Simulation summary

compound, symmetry, case, theory, remark, result
bare a-InGaZnO4, -, "surface Ga atom (bonded to 4 O, and to O of the adsorbate; 2.2 Å below the adsorbate-free surface's top heavy atom) beside intact adsorbed RuO4, at a coverage of 0.86/nm²", HSE06 ΔSCF on r2SCAN+rVV10 geometries, "its lab check passed, but had no case like this; one small patch, and a learned potential made the glass; its calibration, in a metal, may not carry over", Ga 2p3/2 XPS binding energy referred to the vacuum level of the surface before adsorption and calibrated to a single measured peak 1123.80 eV
"Cu (111), bare", -, "reaction Ru(EtCp)(NC4H4) → Ru(EtCp)* + NC4H4* (Ru(EtCp)(NC4H4) = (ethylcyclopentadienyl)(pyrrolyl)ruthenium), in-plane cell area 0.88 nm²", RPBE//r2SCAN+rVV10, not checked against measurements, ΔE_rxn (separated reactants → adsorbed products) 1.44 eV
free pair of neutral cobalt and selenium atoms, -, "most stable electronic state found, plus sign indicates excess positive charge on the Se side", scalar-relativistic r2SCAN, -, electric dipole moment μ(r = 0.25 Å) -0.90 D; electric dipole moment μ(r = 0.3 Å) 0.67 D; electric dipole moment μ(r = 0.35 Å) 0.12 D; electric dipole moment μ(r = 0.4 Å) 0.29 D; electric dipole moment μ(r = 0.45 Å) 2.64 D; electric dipole moment μ(r = 0.5 Å) 3.48 D
RbAgF3 (rubidium silver fluoride), I4/mcm, r2SCAN-optimized geometry, PBEsol + Boltzmann transport with a constant mean free path, the same calculation in r2SCAN missed its lab check; the mean Hall coefficient's sign depends on the scattering that is assumed, "low-field ordinary Hall constant at 295 K for a field applied along the a direction (positive if hole-like) -5.92 ×10⁻¹⁰ m³/C; normal Hall coefficient at 295 K in a weak magnetic field parallel to c (negative for n-type conduction) 3.04 ×10⁻¹⁰ m³/C; low-field ordinary Hall constant at 295 K, averaged over field directions (positive if hole-like) -2.93 ×10⁻¹⁰ m³/C"
O-vacancy defect in an a-Ga-Zn-O film composition of Ga:Zn = 2:1 (atomic), -, "168-atom supercell, sample 6", r2SCAN + transition-state theory, a learned potential made the glass; not checked against measurements, "log₁₀(D / cm² s⁻¹) at 100 °C for EF = E_CBM, including trapping at q = 0 -25.6; log₁₀(D / cm² s⁻¹) at 200 °C for EF = E_CBM, including trapping at q = 0 -20.1; log₁₀(D / cm² s⁻¹) at 300 °C for EF = E_CBM, including trapping at q = 0 -16.6; log₁₀(D / cm² s⁻¹) at 400 °C for EF = E_CBM, including trapping at q = 0 -14.1"
gas-phase dissociative ionization e⁻ + RhMeCl → RhCl⁺ + CH3 + 2 e⁻, -, -, r2SCAN-D4//ωB97X-D3(BJ), not checked against measurements, minimum energy thermochemically required for the reaction at 0 K 10.99 eV
α-cristobalite SiO2(101) with 4.9 single silanols per nm², -, "reaction O-AlMe(OiPr)* + NH2 → O-Al(OiPr)(CH2)* + NH3 (hydrogen abstraction by a radical; following O-H* + AlMe2(OiPr) → O-AlMe(OiPr)* + CH4; the grafted Al is bonded to one O and one OH of the surface), 1.63 nm² cell", r2SCAN+rVV10, charges from the smooth valence density, Bader charge on the reacting C atom in the transition state -0.75 e; Bader charge on the reacting H atom in the transition state 0.23 e; Bader charge on the reacting N atom in the transition state -1.00 e
the gas-phase reaction W(OMe)6 → WH(OMe)5 + HCHO, -, -, PBE0-D3(BJ), -, "size of the imaginary frequency along the reaction coordinate at the transition state 168 cm⁻¹; interatomic distance between carbon and hydrogen in the transition state, for the bond that breaks 1.704 angstrom; interatomic distance between tungsten and oxygen in the transition state, for the bond that breaks 2.973 angstrom; W···H separation in the TS structure for the nascent bond 1.757 angstrom"
"Si2H6/MoSi2(112) adsorption system (tetragonal phase, Si-terminated, 16.9 Si/nm² preadsorbed)", -, slab cell with a surface area of 1.24 nm², rev-vdW-DF2, this method missed its lab check on clean surfaces; the surface itself rearranges; the layer rearranges into a lower form than its reference; the layer has a lower arrangement that the search missed, binding energy to the surface (negative if bound) -0.46 eV; shift in adsorption energy vs. the clean surface (positive if weaker) -0.07 eV
beta-Si3N4, P63/m, "P on Si's site next to interstitial H, net spin 0 μB at charge +2 and 1 μB at charge +1, in a metastable form at charge +1", DD-r2SCAN, one charge is never the lowest (negative U); the pair isn't bound at some charges; such values missed their lab check, "Franck–Condon relaxation energy in charge state +2 after a vertical transition from charge state +1 2.05 eV; HR factor, q = +2, starting at the q = +1 geometry 32; effective phonon frequency ħΩ for charge state +2 in the +2/+1 configuration coordinate diagram 60 meV; Franck–Condon relaxation energy in charge state +1 after a vertical transition from charge state +2 1.16 eV; HR factor, q = +1, starting at the q = +2 geometry 19; effective phonon frequency ħΩ for charge state +1 in the +2/+1 configuration coordinate diagram 54 meV"
bare GaN(10-10), -, "C atom (bonded to 2 C and N) of intact adsorbed aniline, coverage 1.01 per nm²", r2SCAN ΔSCF on r2SCAN+rVV10 geometries, "not checked against measurements; less sure, as electrons probably drifted into a level that the hole pulls down", C 1s CLS (ref. C bonded to N and 2 C in gaseous aniline) 0.07 eV; final-state (screening) part of the C 1s shift (relative to C bonded to N and 2 C in gaseous aniline) -1.65 eV
B-Nb2O5, C2/c, "C on O's site, on the 8f site with 2 Nb neighbours at a mean 1.94 Å", r²SCAN, -, "d_min(C–O), q = +6 1.27 angstrom; off-center displacement of C (charge state +6) 1.83 angstrom; d_min(C–O), q = +1 1.27 angstrom; off-center displacement of C (charge state +1) 0.91 angstrom; d_min(C–Nb), q = -2 1.87 angstrom; off-center displacement of C (charge state -2) 0.36 angstrom"
Pca2_1 Hf0.5Zr0.5O2 (011) slab in vacuum (8 cation layers), -, "polar along c, Hf and Zr ordered in alternate layers, positive face with 3 adsorbed H2O minus 1 H⁺, negative face with 3 adsorbed H2O plus 1 H⁺, all per 37 Å²", PBEsol on r2SCAN+rVV10 geometries, not checked against measurements, "surface energy per unit area (mean of both faces, relative to the crystal and free H2O at 0 K) -0.19 J/m²; E_rel w.r.t. monoclinic P21/c bulk and H2O(g) at 0 K -0.1 meV per cation; parent-crystal ΔE vs. bulk monoclinic (P21/c) 55.2 meV per cation"
m-HfO2(-111)-supported Ni_3 cluster (bare support), -, lowest-energy non-flat-lying structure, r2SCAN+rVV10, "the heaped form may be barely stable, or a saddle", "d_min(Ni-Ni) in the cluster 2.20 angstrom; minimum distance to surface O atoms 1.94 angstrom; net atomic charge summed over the cluster, Bader method 0.20 e; sum of the Hirshfeld spin moments of the cluster atoms 2.1 μ_B; cluster adhesion energy referenced to the unrelaxed gas-phase cluster in its supported shape (positive means bound) 4.29 eV"
bcc Mo Σ11 (113)[1-10] symmetric tilt grain boundary containing H, -, one segregated atom for every 0.99 nm² of boundary, PBEsol, only its sign in r2SCAN was checked against measurements, "Rice-Wang ΔW_sep per solute, most favorable free-surface site on either side of the fracture (< 0 embrittling) -0.48 eV"
sinoite (Si2N2O), -, "complex of an interstitial hydrogen atom and substitutional fluorine on the oxygen site, charge -1, spin 1/2, about Cs symmetry, nucleus: O with 2 Si at 1.62 Å, 3.32 Å from the atom with the most spin", HSE06, this charge is never the stable one, isotropic hyperfine parameter a for ¹⁷O -5.77 MHz; b(¹⁷O) in A∥ = a + 2b -1.87 MHz; ¹⁷O quadrupolar coupling constant CQ -5.24 MHz; electric field gradient asymmetry parameter 0.10; N↑ − N↓ in the atom's Voronoi cell 0.027 electrons; s-projected spin magnetization within the atom's PAW sphere 0.001 electrons
surface step CHC* + O* → C2* + OH* on the (10-15) face of ruthenium, -, -, r2SCAN+rVV10//rev-vdW-DF2, not checked against measurements, reaction energy at infinite separation of the adsorbed species 0.33 eV
Ir(CH2CHCHCH2)* → Ir(CH2CHCCH2)* + H* on Ir(211), -, -, rev-vdW-DF2, -, "C-H separation at the saddle point for the dissociating bond 1.50 angstrom; abs(ν_imag) at the TS, rigid slab 796 cm⁻¹; q_ads(TS), net Bader charge -0.19 e; ZPE(TS) − ZPE(reactant state) -0.14 eV"
bilayer of α-In2Se3 (fourfold side down) on α-In2Se3 (fourfold side up) midway between AcBbA BcCaB and AcBbA CaAbC stacking, -, "stacking read from the bottom up, capitals denote anions, electrostatically doped in a symmetric double-gate geometry, carrier temperature 300 K, ions clamped", LDA, not checked against measurements, electronic free energy relative to AcBbA BcCaB stacking with 3×10¹³ electrons per cm² 21.05 meV per unit cell
Al/Co-terminated CoAl(110) with adsorbed CH3CH(CH3)NCHCHNC(CH)CH3, -, -, rev-vdW-DF2, this method missed its lab check, "ΔE_form with CH4, NH3 and H2 gases as the energy reference 6.14 eV"
wurtzite GaN alloyed with Mg at 4.17% of the metal sites and O at 4.17% of the non-metal sites, -, "σ = 0, Ga46Mg2N46O2 SQS (one configuration), lowest path found for P reversal of 48 f.u., no constraint on the path", PBEsol, not checked against measurements, ferroelectric switching energy barrier 106.6 meV per formula unit
ion-pair production in the gas phase (e + RuI(CO) → CO⁺ + RuI⁻ + e), -, -, CCSD(T)//ωB97X-D3(BJ), not checked against measurements; a ground state's spin is unsure, minimum energy thermochemically required for the reaction at 0 K 14.19 eV
monoclinic P21/c ZrO2 co-doped with La (6.25%) and W (3.12%) on the cation sublattice, -, "zero external stress, random alloy modelled by one Zr29La2WO64 SQS", LDA, not checked against measurements, shortest lattice parameter of the pseudocubic cell 5.118 angstrom; middle pseudocubic lattice parameter 5.213 angstrom; longest pseudocubic lattice constant 5.252 angstrom
bare TiN(100), -, "MoOCl4 adsorbed on a full inhibitor layer of butanal (bound by butanal → C4H7O* + ½ H2; 5.6 per nm²), less one molecule per cell,, 1.78 nm² cell", optB88-vdW//r2SCAN+rVV10, "not checked against measurements; its electronic state is in doubt; the adsorbed precursor is ionized, so this holds only at about one per cell", energy change on adsorption of the intact molecule (negative if bound) -1.67 eV